Computed values

TaW₇ (Im3̄m, no. 229), (1 1 0)-oriented surface
functional: RPBE
E_ads(O) from RPBE: -1.691 eV

TcFe8 (Fmmm), (001) surface
functional: RPBE
E_ads(O) from RPBE: -0.78 eV
E_ads(C) from RPBE: 1.08 eV
ΔE_C* − ΔE_O* (RPBE): 1.862 eV

V₄Cr₅ (I4/mmm, no. 139), (1 1 0)-oriented surface
functional: RPBE
E_ads(O) from RPBE: -2.29 eV
E_ads(C) from RPBE: 0.98 eV
ΔE_C* − ΔE_O* (RPBE): 3.27 eV

Ag₈Au (I4/mmm, no. 139), (3 0 1)-oriented surface
functional: RPBE
remark: relaxed again to a volume 10% larger than its try's
E_ads(O) from RPBE: 2.21 eV

Ce3Mn4Ge4 (Immm), (001) surface
functional: RPBE
E_ads(O) from RPBE: -2.60 eV
E_ads(N) from RPBE: -1.94 eV
ΔE_N* − ΔE_O* (RPBE): 0.653 eV

B2 YZn (Pm-3m), (110) surface
functional: RPBE
E_ads(O) from RPBE: -2.519 eV

DyP (Fm3̄m, no. 225), (1 0 0)-oriented surface
functional: RPBE
E_ads(O) from RPBE: 0.07 eV

Ho₂MgGe₂ (P4/mbm, no. 127), (1 0 0)-oriented surface
functional: RPBE
E_ads(O) from RPBE: -2.72 eV
RPBE-calculated adsorption energy E_ads for CO: -1.16 eV
difference in adsorption energy (O minus CO) calculated with the RPBE functional: -1.57 eV

Fe2Si (P-3m1), (0001) surface
functional: RPBE
E_ads(O) from RPBE: -0.201 eV

BaSi2-type BaGe₂, (2 1 0)-oriented surface
functional: RPBE
E_ads(O) from RPBE: -0.42 eV
RPBE-calculated adsorption energy E_ads for CO: -0.20 eV
difference in adsorption energy (O minus CO) calculated with the RPBE functional: -0.22 eV

SrAgAs (P6₃/mmc, no. 194), (101̄2)-oriented surface
functional: RPBE
E_ads(O) from RPBE: 0.169 eV
RPBE-calculated adsorption energy E_ads for OOH: 2.28 eV
difference in adsorption energy (O minus OOH) calculated with the RPBE functional: -2.12 eV

Fe₆SiB₂ (Immm, no. 71), (1 1 1)-oriented surface
functional: RPBE
E_ads(O) from RPBE: -0.337 eV

MoIr3 (P63/mmc), (0001) surface
functional: RPBE
E_ads(O) from RPBE: -0.24 eV
E_ads(N) from RPBE: -0.36 eV
ΔE_N* − ΔE_O* (RPBE): -0.117 eV

Ni4Al3Si (Im-3m), (110) surface, slab: large
functional: RPBE
E_ads(O) from RPBE: -0.41 eV

Fe₃Pd₈ (C2/m, no. 12), (1 1 3)-oriented surface
functional: RPBE
E_ads(O) from RPBE: 0.80 eV

HfNb₂C₃ (P3̄m1, no. 164), (101̄2)-oriented surface
functional: RPBE
E_ads(O) from RPBE: 0.198 eV

Mg₃Pd₃Zn₂ (R3m, no. 160), slab: large
functional: RPBE
remark: −0.56 eV and −0.22 eV on other faces
E_ads(O) from RPBE: -0.61 eV

Fe3Co4Ge2 (P-3m1), (01-13) surface
functional: RPBE
E_ads(O) from RPBE: -0.395 eV

CoNi₇Si₈ (P1̄, no. 2), (1̄ 1 1)-oriented surface
functional: RPBE
E_ads(O) from RPBE: -1.27 eV

Pd₁₃Te₂ (P1̄, no. 2), (0 1 0)-oriented surface
functional: RPBE
E_ads(O) from RPBE: 1.538 eV
RPBE-calculated adsorption energy E_ads for OOH: 3.87 eV
difference in adsorption energy (O minus OOH) calculated with the RPBE functional: -2.33 eV

W₅Si₃ (I4/mcm, no. 140)
functional: RPBE
remark: −1.07 eV on another face
E_ads(O) from RPBE: -1.37 eV

1T-NiTe₂, (0001)-oriented surface
functional: RPBE
E_ads(O) from RPBE: 1.854 eV
RPBE-calculated adsorption energy E_ads for OOH: 4.28 eV
difference in adsorption energy (O minus OOH) calculated with the RPBE functional: -2.42 eV

Heusler Co₂TiSn, (1 1 0)-oriented surface
functional: RPBE
E_ads(O) from RPBE: -1.325 eV

CaPtCu₄ (Cmmm, no. 65), (0 0 1)-oriented surface, slab: large
functional: RPBE
E_ads(O) from RPBE: -0.235 eV

Ba₂Pd₁₇ (R3̄m, no. 166), (101̄1)-oriented surface
functional: RPBE
E_ads(O) from RPBE: 0.94 eV
RPBE-calculated adsorption energy E_ads for CO: -1.76 eV
difference in adsorption energy (O minus CO) calculated with the RPBE functional: 2.697 eV

ZrFe6Sn6 (P6/mmm), (0001) surface
functional: RPBE
E_ads(O) from RPBE: 0.26 eV
RPBE-calculated adsorption energy E_ads for CO: -0.89 eV
difference in adsorption energy (O minus CO) calculated with the RPBE functional: 1.15 eV

Ba₂Al₃Si (Pmm2, no. 25), (1 1 1)-oriented surface
functional: RPBE
E_ads(O) from RPBE: -2.099 eV

Gd₂Pt₂Cd (P4/mbm, no. 127), (2 0 1)-oriented surface
functional: RPBE
E_ads(O) from RPBE: -1.634 eV
RPBE-calculated adsorption energy E_ads for OOH: 2.21 eV
difference in adsorption energy (O minus OOH) calculated with the RPBE functional: -3.85 eV

Rh₅Si₃ (Pbam, no. 55), (0 4 1)-oriented surface
functional: RPBE
E_ads(O) from RPBE: 0.12 eV
RPBE-calculated adsorption energy E_ads for CO: -1.79 eV
difference in adsorption energy (O minus CO) calculated with the RPBE functional: 1.91 eV

Mg2Pd (Fd-3m), (111) surface
functional: RPBE
E_ads(O) from RPBE: -1.33 eV
RPBE-calculated adsorption energy E_ads for CO: -0.38 eV
difference in adsorption energy (O minus CO) calculated with the RPBE functional: -0.95 eV

Fe4AlGe (P3m1), (11-20) surface, slab: large
functional: RPBE
E_ads(O) from RPBE: -0.666 eV

MnP-type WP (Pnma, no. 62), (1 0 1)-oriented surface
functional: RPBE
E_ads(O) from RPBE: -0.71 eV
RPBE-calculated adsorption energy E_ads for CO: -1.57 eV
difference in adsorption energy (O minus CO) calculated with the RPBE functional: 0.86 eV